First-principles data

## HI surface species on a NbSi2(10-12) slab with silicon termination
detailed balance with unit sticking on rev-vdW-DF2 results
remark: this method missed its lab check on binding energies
log10 of the desorption rate constant in s⁻¹ (200 °C): 11.3
log10 of the desorption rate constant in s⁻¹ (300 °C): 11.9
log10 of the desorption rate constant in s⁻¹ (400 °C): 12.2

## reaction Rh(EtCp)* → Rh(cyclo[C(CHCH3)CHCHCHCH])* + H* on Rh(111) precovered with 4.0 N per nm², lateral cell area: 1.01 nm²
optB88-vdW//rev-vdW-DF2 results
remark: the same calculation in rev-vdW-DF2 missed its lab check on clean surfaces' barriers; it binds differently on the clean surface
energy of the transition state less that on the clean surface, both relative to the gas: -0.15 eV

## amorphous In-Ga-Zn-O (In:Ga:Zn = 3:1:2), In atom (bonded to 5 O at 2.07 to 2.34 Å), non-defective cell, melt-quench realization 3
HSE06 on r2SCAN geometries results
remark: such values missed their lab check, which had only other elements; a learned potential made the glass
quadrupole coupling C_Q of ¹¹⁵In: -156 MHz

## CoSi2 (Fm-3m, no. 225), free-standing (110) slab, 0.75 nm thick,, thickness: 4 atomic layers, top-side adsorbate: ordered Cl at 5 atoms/nm², temperature: 300 K, transport direction: [1-10], partitioning: atomic-sphere projection
r2SCAN results
share of the ballistic conductance (on the adsorbed Cl): 1.8 %
share of the ballistic conductance (layer 1 from the top, Co/Si): 24.1 %
share of the ballistic conductance (layer 2 from the top, Co/Si): 19.3 %
share of the ballistic conductance (layer 3 from the top, Co/Si): 19.0 %
share of the ballistic conductance (layer 4 from the top, Co/Si): 35.9 %